Computed values

We ran band alignment (HSE06, as a correction to r²SCAN+rVV10) on 6H-SiC(11-20) surface (against: water) and found that its HSE06 driving force for photocatalytic H₂ evolution at pH 7 is 0.42 eV, its VBM offset below the O₂/H₂O redox level at pH 7 (HSE06) is 1.27 eV and its limiting overpotential available for splitting neutral water on the most stable crystal face at the HSE06 level is 0.42 eV.